Relaxed structures from a DFT study of interstitial Ag in GeSi3 (P-4m2)

They can include metastable forms and reference structures, such as a clean host or a free molecule. Learned potentials proposed many of the starting structures, and made any amorphous part.

A periodic cell (AgGe12Si36, charge +1), relaxed in r2SCAN:
49
Lattice="-3.8855 -7.7711 -5.4926 3.8855 -7.7711 5.4926 -7.7711 3.8855 5.4926" pbc="T T T"
Ag -3.891 -7.773 -2.715
Si -5.863 -5.806 -2.748
Si -1.954 -11.659 -1.415
Si -5.825 -3.878 -1.404
Si -1.971 -3.889 -1.426
Si -5.954 -7.77 -1.32
Si -1.824 -7.766 -1.314
Ge -3.876 -11.657 0.006
Ge -7.769 -3.885 -0.008
Ge -3.889 -3.881 0
Ge -3.887 -7.768 0.071
Si -0.013 -13.508 1.304
Si 0.001 -2.034 1.305
Si -3.879 -9.735 1.415
Si 0.006 -9.723 1.428
Si -7.758 -5.806 1.408
Si -3.875 -5.8 1.414
Si 0.007 -5.823 1.428
Si -7.76 -1.95 1.386
Si -3.893 -1.942 1.387
Si -5.823 -9.716 2.745
Si -9.691 -5.838 2.748
Si -5.815 -5.823 2.746
Si -5.826 -1.955 2.739
Si -1.967 -1.963 2.744
Si -9.695 -1.932 2.731
Si -1.942 -9.711 2.757
Si -1.938 -5.826 2.758
Si 1.945 -5.83 2.757
Si -5.809 -11.661 4.064
Si -5.798 -7.769 4.066
Si -1.942 -7.77 4.086
Si 1.908 -7.782 4.066
Si -5.794 -3.886 4.079
Si -1.922 -3.889 4.091
Si -5.836 -0.006 4.051
Ge -7.759 -7.69 5.426
Ge -7.785 -0.082 5.426
Ge -3.879 -7.775 5.495
Ge -0.008 -7.776 5.493
Ge -3.863 -3.89 5.49
Ge -7.665 -3.886 5.567
Ge -3.991 -0.007 5.571
Si -3.885 -5.833 6.882
Si -0.013 -5.836 6.878
Si -3.888 -1.972 6.913
Si -5.818 -5.836 8.233
Si -1.947 -5.827 8.225
Ge -3.894 -3.885 10.908
